crystal & space group & system & method & electronic DOS in a window of about ±0.4 eV centered on the Fermi energy [states/eV per atom] \\
\hline
Ca8Sb5Te & I-4 & As substituting for Sb (site 1 of 2), 1 in 10 & HSE06 & 0.406 \\
Sr-Au-Ga compound Sr$_{5}$Au$_{2}$Ga & Fmmm, No. 69 & cadmium substitutional on gallium (CdGa), 1 of 4 replaced & r2SCAN+SOC & 0.738 \\
Sc$_{2}$Zr$_{3}$N$_{4}$ (scandium zirconium nitride) & P-3m1, No. 164 & bismuth substitutional on scandium (BiSc), 1 of 8 replaced & HSE06 & 0.245 \\
Y2PtNiC & P4/mmm & - & r²SCAN & 0.464 \\